Calculated properties

r²SCAN+rVV10 run on free-standing Hf0.5Zr0.5O2 slab (parent phase: monoclinic P21/c, orientation: (011), cation layers: 8), Hf and Zr on alternating planes, each surface covered with 1 HCl per 38 Å² cell (remark: not checked against measurements; sensitive to the arrangement of H) finished: cation interlayer distance d_7,8, counted from the higher-vacuum-level face = 1.414 Å